When AuGa₃Pt₄Y₂ [P-4m2, No. 115] is calculated with r²SCAN, the interband contribution to ε2 at 3 eV is 9.0 and the interband contribution to ε2 at 5 eV is 7.5.
When Ba₇EuIr₂O₁₂ [R32, No. 155] is calculated with r2SCAN shifted to the HSE06 gap, the n(E ⊥ c) at 589 nm is 2.01 and the RI at 589 nm (along c) is 0.54.
We ran r2SCAN+rVV10 on Cl₆TcTl₂ [Fm-3m, No. 225] and found that its VB1–VB2 splitting in the spin channel of the VBM is 0.00 eV.
We ran r2SCAN+rVV10 on CeCl₆Cs₂Hg [Pmmn, No. 59] and found that its energy above hull (E_hull) is 148 meV/atom, its E_coh is 3.53 eV per atom, its theoretical density is 3.53 g cm⁻³ and its formation enthalpy with spin-orbit coupling is -2.069 eV per atom.
When BaCaCl₆Na₂ [R3, No. 146] is calculated with r2SCAN+rVV10 shifted to the HSE06 gap, the n(E ⊥ c) at 589 nm is 1.66 and the RI at 589 nm (along c) is 1.65.
We ran r²SCAN on B₂Fr₃Li₂NaO₆ [P-1, No. 2] and found that its nearest-neighbour B–O distance is 1.38 Å, its nearest-neighbour Li–O distance is 1.90 Å, its nearest-neighbour Na–O distance is 2.34 Å and its nearest-neighbour Fr–O distance is 2.98 Å.
When BiCsO₈Se₂ [R-3, No. 148] is calculated with r2SCAN shifted to the HSE06 gap + SOC, the direct absorption edge (α = 1 μm⁻¹) is 4.43 eV, the calculated absorption onset energy minus bandgap is 0.05 eV, the direct absorption edge (α = 10 μm⁻¹) is 4.55 eV, the direct-transition absorption coefficient α(589 nm) is 0.00 per μm and the limiting efficiency of a 0.5-micrometre-thick solar cell based on the direct absorption spectrum is 0.0 %.
We ran r²SCAN on Mg5Zr7 [Cm] and found that its mean atoms-in-molecules (AIM) basin volume for Mg is 12.5 Å³ and its mean atoms-in-molecules (AIM) basin volume for Zr is 30.2 Å³.
When Ga₄Ge₂Yb [I4cm, No. 108] is calculated with r²SCAN, the maximum ρλ over the transport axes is 44.2 ×10⁻¹⁶ Ω m².
We ran GW (G0W0 from r2SCAN) on AgO₄VZn [I-4, No. 82] and found that its calculated band gap Eg is 4.18 eV.
We ran r2SCAN+U on BiCu₂O₆P [Pnma, No. 62] and found that its mean Bader effective charge QB of Bi is 1.99 e, its mean Bader effective charge QB of Cu is 1.26 e, its mean Bader effective charge QB of P is 3.86 e and its mean Bader effective charge QB of O is -1.40 e.
When K₂O₁₈Te₄U₃ [P-1, No. 2] is calculated with r²SCAN, the DOS effective mass md* of the conduction band is 19 m_e, the Nc at 300 K is 2.1e+21 cm^-3, the spacing of the two lowest CBs is 0.02 eV, the hole eff. mass is 4.5 m_e, the mh* (DOS) is 4.5 m_e and the effective density of states for holes at T = 300 K is 2.4e+20 cm^-3.
When F₅Gd₃OS [Pm, No. 6] is calculated with r²SCAN, the S 3p PDOS per atom integrated over occupied states is 4.8, the band center ε_3p − E_VBM of occupied S states is -0.86 eV, the F 2p PDOS per atom integrated over occupied states is 5.5 and the band center ε_2p − E_VBM of occupied F states is -4.58 eV.
We ran r²SCAN on ScTi2NbN4 [P2/m] and found that its modulus of the niobium nuclear quadrupole coupling e²Qq/h is 11.8 MHz and its frequency of the uppermost Nb NQR line is 1.83 MHz.
We ran r2SCAN+rVV10 on Cl₆InLiPb [P-31c, No. 163] and found that its Cl 3p PDOS per atom integrated over occupied states is 5.5 and its band center ε_3p − E_VBM of occupied Cl states is -1.76 eV.
When BiHgSb [P2₁/m, No. 11] is calculated with HSE, the calculated Eg^SOC is 0.00 eV.
We ran r²SCAN on TiTaMnCo [P4mm] and found that its interband contribution to ε2 at 3 eV is 29 and its interband contribution to ε2 at 5 eV is 15.
We ran r²SCAN on PdSc₃Te₂Zr₃ [P-62m, No. 189] and found that its CIELAB lightness L* is 79, its CIELAB a* is -3, its color parameter b* is 4 and its CIELAB chroma C* is 5.
We ran r²SCAN on InO₄RbSi [P31c, No. 159] and found that its r²SCAN bandgap excluding SOC is 3.50 eV.
We ran r2SCAN+U+rVV10 on F₅H₈N₂V [Pnma, No. 62] and found that its ΔEf is -1.55 eV per atom.
When FeIO₃Sr₂ [P4/nmm, No. 129] is calculated with r2SCAN+U+rVV10, the energy above hull (E_hull) is 0.0 meV/atom, the theoretical density is 5.24 g cm⁻³ and the formation enthalpy with spin-orbit coupling is -2.450 eV per atom.
We ran r²SCAN on CaSn₆Sr [P-6m2, No. 187] and found that its CIELAB lightness L* is 88, its CIELAB a* is 1, its color parameter b* is 4 and its CIELAB chroma C* is 4.
When Fe₃Ir [P2/m, No. 10] is calculated with r²SCAN, the saturation magnetization is 2.17 T and the spin polarization of the density of states at the Fermi level is -13 %.
When Au₄In₄Mg₃ [Immm, No. 71] is calculated with r²SCAN, the Au 5d projected DOS at the Fermi level (states/eV per Au atom) is 0.065, the In 5s projected DOS at the Fermi level (states/eV per In atom) is 0.11 and the In 5p projected DOS at the Fermi level (states/eV per In atom) is 0.42.